[r2SCAN] Mg4Au3Bi (P4/mmm): volume per atom = 19.8 Å3/atom
[r2SCAN] Ge2N3H (No. 36): high-frequency dielectric constant ε∞ = 4.22, lowest optical phonon frequency at Γ = 146 1/cm, maximum phonon frequency ω_max at Γ (with NAC) = 3457 1/cm, reciprocal effective permittivity for polarons (1/ε∞ − 1/ε0) = 0.1077